CaPRh (P213), C at the P position, sublattice concentration 1/8
functional: r2SCAN+SOC
remark: doubtful: it includes the strain energy of another functional's geometry
substitution energy: 2.6 eV

Li4Ca2MgSi2N6 (C2/m), Bi substituting for Si, 1 in 4
functional: SCAN
remark: doubtful: it includes the strain energy of another functional's geometry
substitution energy: 8.2 eV

CaIn5Pt (P4/mmm), Ge at the In position (11-fold site), sublattice concentration 1/20
functional: hybrid DFT (HSE06)
substitution energy: 0.6 eV

BLaPt2 (P3212), Ba at the La position, sublattice concentration 1/9
functional: DFT (PBEsol)
substitution energy: 1.3 eV

CaGe2LaPd4 (P-6m2), Al at the Ge position, sublattice concentration 1/8
functional: DFT (r2SCAN)
substitution energy: -0.4 eV

Y2RuNiGa4 (Amm2), La substituting for Y (next to 10 Ga and 3 Ni), 1 in 8
functional: vdW-DF-C09
remark: doubtful: it includes the strain energy of another functional's geometry
substitution energy: 0.5 eV

BiSe4Te (P-1), Ge at the Bi position, sublattice concentration 1/6
functional: MACE-MPA-0 (machine-learned potential)
remark: doubtful: it includes the strain energy of another functional's geometry
substitution energy: 0.4 eV

B2 InPd, Lu at the In position, sublattice concentration 1/16
functional: BEEF-vdW
remark: doubtful: it includes the strain energy of another functional's geometry
substitution energy: -1.3 eV

pyrochlore indium digermanate, S at the O position (2-fold site), sublattice concentration 1/28
functional: DFT (r2SCAN)
substitution energy: 4.0 eV

ordered Hf0.2Ti0.8N (I4/mmm), Ta at the Hf position, sublattice concentration 1/5
functional: DFT (PBEsol)
substitution energy: 1.1 eV

CdCu2GeS3Te (Cm), As at the S position (site 1 of 2), sublattice concentration 1/12
functional: vdW-DF2
remark: doubtful: it includes the strain energy of another functional's geometry
substitution energy: 1.3 eV

CP3S4Y8 (R-3m), Bi at the Y position (next to 1 C, 2 P and 3 S), sublattice concentration 1/16
functional: DFT (r2SCAN)
substitution energy: 4.3 eV